First-principles data

According to GGA-PBEsol, trigonal In4NP2As (No. 156) has an atomic volume of 23.4 A^3/atom. According to r²SCAN-L, trigonal Hg2Mg2SeTe3 (No. 156) has an atomic volume of 33.3 A^3/atom. According to MACE-MPA-0 (machine-learned potential), EuCa2Sn4 (Immm) has an atomic volume of 30.8 A^3/atom. At the HSE level, monoclinic ZnSiPBi (No. 9) shows an atomic volume of 24.0 A^3/atom. According to MACE-MPA-0 (machine-learned potential), rhombohedral CoRu (No. 166) (P = 9 GPa) has an atomic volume of 12.2 A^3/atom. According to r²SCAN, V2SiGe (Pmc21) (remark: doubtful) has an atomic volume of 13.8 A^3/atom. At the GGA-PBEsol level, tetragonal Y2TiIr3 (No. 123) shows an atomic volume of 17.7 A^3/atom. According to r²SCAN+D3(BJ)-ATM, orthorhombic CIN (No. 59) has an atomic volume of 26.7 A^3/atom.